DFT results

According to DD-PBE0 on HSE06 geometries, a selenium-vacancy complex (Vac(Si)–Se(Si)) in Si (charge +1, spin 1/2, about Cs symmetry) has a net spin on all the Se atoms of 0.01 electrons and a net spin on all the Si atoms of 0.99 electrons.